Computed values

polar orthorhombic (Pca21) ZrO2, (001) film at +1% biaxial strain by r2SCAN+rVV10 -> Q_Bader(Zr), mean 2.69 e, Q_Bader(O), mean -1.35 e